Calculated properties

| compound | space group | system | theory | remark | ballistic conductance per width (Fermi level shifted by -0.2 eV) [G₀/nm] | ballistic conductance per width (Fermi level shifted by -0.1 eV) [G₀/nm] | ballistic conductance per width (Fermi level shifted by +0.1 eV) [G₀/nm] | ballistic conductance per width (Fermi level shifted by +0.2 eV) [G₀/nm] |
|---|---|---|---|---|---|---|---|---|
| MoP | P-6m2 | free-standing 0.8 nm thick (0001) film, 5 atomic layers, both faces Mo-terminated, with 5.5 O atoms/nm² adsorbed in an ordered layer on the top face, 300 K, current along [1-100] | PBEsol on rescaled r2SCAN geometries | not checked against measurements | 7.87 | 7.74 | 5.55 | 5.48 |
| Cu | Fm-3m | free-standing (111) slab, 0.41 nm thick,, thickness 2 ML, temperature 300 K, current direction [10-1] | RPBE on rescaled r2SCAN geometries | not checked against measurements | 6.05 | 6.60 | 6.85 | 6.93 |